Computed values

According to WC, zincblende BeS (biaxially strained by -1.5% in the (111) plane) has a strain energy of 5.142 meV per atom, an average in-plane stress (tensile positive) of -3.675 GPa and a reciprocal of the direction-averaged inverse hole effective mass of 0.455 m_0. According to r²SCAN, HfTiGe in P4/nmm (fixed HfTiSi cell) has a DOS within ~0.2 eV of E_F of 0.741 states/eV per atom. According to GGA-PBEsol, double perovskite Ba2ScNbO6 in Fm-3m has an E_f of -3.27 eV atom⁻¹. At the DFT-LDA level, Nb3MoC2N2 in P3m1 shows a spectral reflectance at 589 nm of 49.20 %, a refractive index n (λ = 589 nm) of 4.304, an absorption index k at 589 nm of 2.399, a refractive index n (λ = 193 nm) of 2.136 and an absorption index k at 193 nm of 2.471. At the HSE06+D3 level, CH4N2Te in Pnma shows an average volume per atom of 14.1 Å^3/atom. At the HSE level, GeH4 in Cmcm shows a theoretical energy gap of 0.00 eV. According to HSE, In2SnC in P6_3/mmc has an average volume per atom of 19.7 Å^3/atom. At the HSE06+D3 level, InSH in Pm shows a theoretical energy gap of 2.62 eV. According to optB88-vdW, Au3Ga in R3 (remark: doubtful: it includes the strain energy of another functional's geometry) has a total energy with respect to the Immm structure of 25.03 meV per atom. According to DD-RSH-CAM, As2S2Se in R3m (biaxially strained by -0.5% in the (0001) plane) has a theoretical min. direct gap of 1.122 eV. At the r²SCAN level, Mg4SSeTe2 in C2/m (remark: doubtful) shows a CBM effective mass of 0.27 m_0. At the TPSS level, Y2CoNi4Si3 in P-4m2 ([100] axis strained uniaxially by -1%) shows a total magnetic moment per atom of 0.21 Bohr magnetons per atom. According to GGA-PBEsol, BeZnSi2As4 in P1 has a reciprocal of the direction-averaged inverse hole effective mass of 0.217 m_0 and a ΔE vs. I-4 order of -0.951 meV per atom. According to r²SCAN, a free-standing 2D crystal of Sn3S4Se2 (remark: doubtful) has a CBM effective mass of 0.36 m_0. At the vdW-DF-cx level, InAlSe3 in Cmc21 shows a theoretical min. direct gap of 1.301 eV. According to r²SCAN, Re3Pt12Co in P4/mmm has a total magnetic moment per atom of 0.49 Bohr magnetons per atom.